Calculated properties

- TaNb2P3 in Cm: GGA-PBEsol lattice parameter a 11.77 Å, b lattice parameter 3.313 Å, lattice parameter c 9.951 Å, crystal density 8.199 g cm⁻³, avg. NN distance rNN 2.515 Å, conventional unit cell angle β 106.4 °
- KScAg4O4 in I-4m2, at 10 GPa: DFT-LDA average electron effective mass 0.31 m_0
- ordered RuGe0.5Si0.5 in Pmn2_1, no. 31, (001)-plane biaxial strain: -1%: GGA-PBEsol volume per atom 14 Å³ per atom
- CdPbTe2 in P3m1, no. 156: GGA-PBE volume per atom 42 Å³ per atom
- V2Ni2AgO8 in P21/c: PBE+U maximum local spin moment 1.790 μB
- InGaP2 in P3m1, +1.6% biaxial strain in the (0001) plane: GFN1-xTB (tight binding) volume per atom 25 Å³ per atom
- Cd4S6Si in Cc, no. 9, strained +5.4% in shear between [010] and [100]: GGA-PBEsol average electron effective mass 0.18 m_0
- zirconium nitride fluoride in F-43m, no. 216, uniaxial strain ∥ [001]: +1%, transverse dimensions constant: PET-OMat-S (machine-learned potential) energy difference ΔE with respect to the unstrained lattice 1.480 meV/atom, stress along the uniaxial loading direction (positive for tension) 3.960 GPa
- SiO2 in Ama2: r²SCAN ΔHf -3.1 eV per atom [experiment: SiO2 (alpha, P3121): formation enthalpy -910.94 kJ/mol, or -3.1471 eV/atom (298 K)]
- SnSSe, sheet: GGA-PBEsol (remark: doubtful) IP 6.0 eV
- AlAs3Ga5P3 in Pmm2, no. 25, uniaxially strained by +2% along [001]: GGA-PBE mh* (harmonic average over directions) 0.168 m_0
- I2InNaO6 in Pc, no. 7: r²SCAN (remark: doubtful: it includes the strain energy of another functional's geometry) ΔHf -0.6 eV per atom
- As2LaPZn3 in P-6m2, no. 187: DFT-LDA ΔHf -0.2 eV per atom
- Au2CoFe3 in P3m1, no. 156: PET-OMat-S (machine-learned potential) min. optical phonon freq. at Γ (imag. as negative) -43.61 cm⁻¹
- perovskite potassium cobalt trifluoride: GGA-PBE maximum local spin moment 2.553 μB [experiment: ordered moment 3.3 μB (perovskite, for Co)]
- TaSnS2Te2 in P-6m2: rev-vdW-DF2 DOS within ~0.2 eV of EF 0.563 states/eV per atom
- N2OSiTi in Cc, no. 9: DFT-LDA (remark: without LO-TO splitting) highest-frequency Γ mode without LO–TO splitting 968 cm⁻¹
- Al2GaN3 in Cm, no. 8, (001)-plane biaxial strain: +2.4%: CHGNet 0.3.0 (machine-learned potential) volume per atom 11 Å³ per atom
- AlAs2PSc2 in P-6m2, no. 187: SevenNet-l3i5 (machine-learned potential) (remark: doubtful: it relaxed to a cell whose proportions differ from the given one's by over 8%) volume per atom 30 Å³ per atom
- Ge2Si2TaTi in F222, no. 22, (001)-plane biaxial strain: -0.8%: MACE-MPA-0 (machine-learned potential) energy difference ΔE with respect to the unstrained lattice 2.150 meV/atom, mean in-plane stress (negative in compression) -2.854 GPa
- rocksalt lead sulphide, uniaxially strained by +2.4% along [001]: r²SCAN mh* (harmonic average over directions) 0.151 m_0, energy difference ΔE with respect to the unstrained lattice 5.606 meV/atom, stress along the uniaxial loading direction (positive for tension) 2.795 GPa [experiment: unstrained PbS (Fm-3m): hole mass 0.1 m_e]
- IrMn3 in P6_3/mmc, no. 194, strained +5.4% in shear between [1-100] and [0001]: GGA-PBE avg. NN distance rNN 2.426 Å, shortest bond length from Ir to its first coordination sphere 2.514 Å, maximum distance from Ir to its first-shell neighbors 2.632 Å
- GeIr3LaSi in P6/mmm, no. 191: GGA-PBEsol volume per atom 17 Å³ per atom
- ordered Hf0.25Ti0.75S2 in P-4m2, no. 115, at the lattice parameters of HfZr3S8: GGA-PBE avg. NN distance rNN 2.489 Å, mean bond length between the Ti site and its 4 nearest neighbours 2.476 Å